{"compound": "substrate-free HfO₂ film 5 cation layers thick, cut parallel to the (110) plane of the tetragonal P42/nmc crystal", "system": "clean slab with symmetry constraints, indexed to a 3.6 × 3.6 × 5.2 Å bulk cell", "method": "LDA on r2SCAN+rVV10 geometries", "remark": "not checked against measurements", "bulk energy of the parent phase with respect to monoclinic P21/c bulk [meV per cation]": 114.6}
{"compound": "freestanding Hf₀.₅Zr₀.₅O₂ membrane with (011) faces and 8 cation layers, derived from the polar oIII polymorph (Pca2_1)", "system": "alternating hafnium and zirconium planes, polar direction c, 1 by 2 cell of area 75 Å² in which the positive face gains 1 OH⁻ and the negative face gains 1 H⁺", "method": "r2SCAN on r2SCAN+rVV10 geometries", "remark": "not checked against measurements", "bulk energy of the parent phase with respect to monoclinic P21/c bulk [meV per cation]": 54.6}
{"compound": "freestanding ZrO₂ membrane with (100) faces and 6 cation layers, derived from the polar oIII polymorph (Pca2_1)", "system": "polar direction c, surface excess of 1 O per 26 Å² on each side, as peroxo species", "method": "r2SCAN on r2SCAN+rVV10 geometries", "remark": "not checked against measurements", "bulk energy of the parent phase with respect to monoclinic P21/c bulk [meV per cation]": 50.0}